Simulation summary

Q: What does DFT-HSE06 give for substitutional lead on the indium site in trigonal Al₂AsInP₂ (P3m1) (on 1 of 4 sublattice sites) (remark: doubtful)?
A: The computed max. energy gap near EF is 0.731 eV, the net spin magnetization integrated over the cell is 0.500 μB and the largest atomic spin magnetic moment is 0.078 μB.

Q: What does DFT-PBE give for substitutional arsenic on the silicon site (14-fold site) in monoclinic Ge₂Si₂TiZr (C2) (on 1 of 12 sublattice sites) (remark: doubtful: it includes the strain energy of another functional's geometry)?
A: The substitution energy is -0.32 eV.

Q: What does MACE-MPA-0 (machine-learned potential) give for rhombohedral AlInO₃ (R3c)?
A: The G_Hill is 91.25 GPa, the modulus of elasticity (Hill average) is 231.6 GPa, the elastic stiffness constant C11 is 344.3 GPa, the elastic stiffness constant C12 is 148.2 GPa, the elastic stiffness constant C13 is 84.69 GPa and the elastic stiffness constant C33 is 231.5 GPa.

Q: What does DFT-r2SCAN give for the (001) surface of MoCrSi2 (P21) (9.4 Å film)?
A: The E_surf is 2.27 J m⁻².

Q: What does DFT-PBE give for In2Si2O7 (C2/m)?
A: The computed smallest valence-to-conduction band gap at the same k-point is 2.775 eV.

Task: estimate the DFT (LDA) result for substitutional magnesium on the lithium site in rock-salt lithium chloride (Fm3̄m) (on 1 of 27 sublattice sites) (remark: doubtful: the moment doesn't fit the electron count, so bands are partly filled on this k-mesh).
Answer: net spin magnetization integrated over the cell 0.825 μB and largest atomic spin magnetic moment 0.167 μB

Q: What does DFT-r2SCAN give for neutral cobalt on the aluminum site in β-cobalt aluminide (32-atom supercell)?
A: The mean density of states in a window of roughly ±0.4 eV centred on EF is 0.418 states/eV per atom, the DOS spin polarization near EF is 29.52 %, the net spin magnetization integrated over the cell is 6.383 μB and the largest atomic spin magnetic moment is 2.127 μB.

Q: What does DFT-r2SCAN give for monoclinic Ca₁₀CdO₁₂Zn (C2/m)?
A: The mean Zn–neighbor distance (6 nearest neighbors) is 2.307 Å and the mean Cd–neighbor distance (6 nearest neighbors) is 2.394 Å.

Task: estimate the DFT-PBEsol result for a neutral Zr-on-Hf antisite (site 3 of 5) in Hf5ZrAl2N2 (Cm) (30-atom cell).
Answer: mean outward NN displacement Δr around the defect 0.022 Å and maximum host-atom displacement 0.022 Å

Task: estimate the revTPSS result for orthorhombic AlAs₂Ga₂Sb (100) (Imm2) (4.1 Å thin film).
Answer: computed smallest valence-to-conduction band gap at the same k-point 1.131 eV

Q: What does LAK give for the neutral gallium self-interstitial in gallium phosphide (32-atom supercell)?
A: The computed max. energy gap near EF is 1.025 eV and the computed energy gap between occupied and unoccupied states is 0.000 eV.
In the lab, undoped GaP (cubic, F-43m) shows a band gap of 2.26 eV (300 K).

Task: estimate the DFT-PBEsol result for tetragonal Ge₅PbSi₄ (I4̄).
Answer: a-axis length 8.960 Å and unit-cell parameter c 5.682 Å

Q: What does DFT-r2SCAN give for substitutional nitrogen on the oxygen site in cubic potassium tantalate (Pm3̄m) (dopant: N, 8.33%)?
A: The net spin magnetization integrated over the cell is 1 μB and the largest atomic spin magnetic moment is 0.598 μB.

Task: estimate the DFT-PBEsol result for tetragonal CuPSiZr (100) (P4/nmm) (5.3 Å thin film).
Answer: nearest-neighbor distance averaged over all atoms 2.434 Å, separation of the film's two opposite outermost atomic planes 3.636 Å and shortest interatomic contact 2.286 Å

Q: What does DFT-PBEsol give for 3C-silicon carbide (110) (F4̄3m) (H-capped slab of thickness 6.2 Å)?
A: The electron affinity is 2.62 eV.

Task: estimate the DFT-r2SCAN result for the neutral barium self-interstitial in orthorhombic As₉Ba₇Ga₄ (Pmmn) (supercell size: 40 atoms, reference: pure elements) (remark: doubtful: it includes the strain energy of another functional's geometry).
Answer: formation energy E_f 1.88 eV